| Compound | Case | Method | Remark | O K-edge absorption threshold (taken at a cross-section of 0.25 Mb) [eV] | Intensity-weighted mean energy of the O K-edge absorption (528–548 eV) [eV] | O K-edge XAS peak position (1st of 4 peaks) [eV] | Energy position of oxygen K-edge XANES peak 2 of 4 [eV] | Photon energy at the 3rd of 4 O K-edge absorption maxima [eV] | Oxygen K-edge absorption peak energy (4th of 4 peaks) [eV] |
|---|---|---|---|---|---|---|---|---|---|
| low-density amorphous InGaZnO$_{4}$ (4.75 g/cm³) | O atom (neighbours Ga at 1.85 Å (which has 4 O), In at 2.13 Å (5 O), In at 2.14 Å (5 O)), quenched structure 1, no defects, broadening of 1 eV, energy axis shifted so the ZnO peak matches experiment | LAK with a full core hole on r2SCAN geometries | such values missed their lab check; a learned potential made the glass | 531.60 | 538.45 | 533.9 | 535.3 | 538.8 | 541.2 |